Calculated properties

Within r2SCAN, MgZr2Cu3 (No. 164) is found to have a formation energy of -0.14 eV per atom.